When CH3CCHC(CH3)O on the mixed aluminum/cobalt-terminated CoAl (110) surface is calculated with rev-vdW-DF2, the shortest bond from adsorbate C to surface Co is 1.89 Å, the shortest bond from adsorbate C to surface Al is 2.18 Å, the shortest bond from adsorbate O to surface Al is 1.89 Å, the shortest bond from adsorbate O to surface Co is 2.02 Å, the longest C-C bond length within the adsorbate is 1.54 Å and the C-O bond length within the adsorbate is 1.39 Å.

We ran vdW-DF2 on CF on clean Co(0001) (coverage 1.19 per nm², intact) and found that its shortest bond from adsorbate C to surface Co is 1.90 Å.

We ran rev-vdW-DF2 on CH3N(CH2)CHCHNCH3 on the mixed cobalt/silicon-terminated CoSi (100) surface and found that its shortest bond from adsorbate C to surface Co is 1.97 Å, its shortest bond from adsorbate N to surface Co is 1.96 Å, its shortest bond from adsorbate C to surface Si is 1.93 Å, its longest C-N bond length within the adsorbate is 1.49 Å and its C-C bond length within the adsorbate is 1.48 Å.

When CH3NHC adsorbed on Si-terminated CoSi2(111) is calculated with rev-vdW-DF2, the shortest bond from adsorbate C to surface Co is 1.84 Å, the shortest bond from adsorbate C to surface Si is 1.86 Å, the longest C-N bond length within the adsorbate is 1.46 Å, the N-H bond length within the adsorbate is 1.02 Å and the C-H bond length within the adsorbate is 1.10 Å.